First-principles data

When a Ta atom (in Cl4Ta; bonded to 4 Cl, and to Si of the surface) of reacted TaCl5 (split into Cl4Ta (on Si) and Cl (on Si)) on bare Si(100) slab with p(2×2) dimer buckling (adsorbed at an areal density of 0.85/nm²) is calculated with r²SCAN on r²SCAN+rVV10 geometries (remark: other products may be lower), the initial-state Bader charge of Ta (no core hole) is 1.88 e.
When a surface Ta atom (bonded to 5 N, and to C of the adsorbate; 0.7 Å below the adsorbate-free surface's top heavy atom) beside intact adsorbed SiMe3(NHSiMe3) on bare cubic TaN(100), distorted (coverage 0.65 per nm²) is calculated with r²SCAN on r²SCAN+rVV10 geometries (remark: the thin slab distorts; the surface is metastable, as it has a lower form; at best metastable, as a reacted form is lower), the initial-state Bader charge of Ta (no core hole) is 1.76 e and the final-state partial charge on Ta from Bader analysis, including the charge of the core hole is 1.27 e.